DFT results

Calculations on NbZn$_6$Sn (P4/mmm, no. 123) (lattice parameters set to NbPd$_6$Sn values) with r2SCAN+SOC yield a density of states within about 0.2 eV of the Fermi level of 0.344 states/eV per atom. With Stillinger-Weber (force field), we obtain for Cd$_4$SSe$_2$Te (P-4m2, no. 115) an elastic constant C44 of 33.56 GPa, a Poisson's ratio (Hill average) of 0.265, a longitudinal speed of sound in a polycrystal of 3.986 km/s, a transverse speed of sound in a polycrystal of 2.253 km/s and an elastic Debye temperature of 244.5 K. With PBEsol+DMFT, we obtain for Sc$_3$Rh$_2$Pt (P4/mmm, no. 123) a largest lasting moment of a d shell in the paramagnet of 0.063 μB, a largest instantaneous moment of a d shell of 1.177 μB and a mass enhancement of the quasiparticles of 1.042. Calculations on CaCuMgSi$_2$ (I-4m2, no. 119) with DFT-r2SCAN yield a density of 3.327 g/cm³, a mean distance to the nearest neighbour of 2.589 Å, a lattice constant a of 4.135 Å, a lattice constant c of 10.75 Å and a mean distance from the Cu site to its 8 nearest neighbours of 2.745 Å. With BEEF-vdW, we obtain for Ca$_4$Zr$_3$PbO$_{12}$ (Im-3m, no. 229) a volume of 15 Å³/atom. Calculations on monoclinic AgCNS with DFT-HSE06 yield a calculated smallest direct gap of 3.922 eV. Calculations on K$_2$HgF$_5$ (P4/mmm, no. 123) with DFT-HSE06 yield a calculated band gap of 0.0 eV. With LDA (VWN), we obtain for Ga$_2$AlNP$_2$ (I-4m2, no. 119) a mean electron effective mass of 0.14 m_e.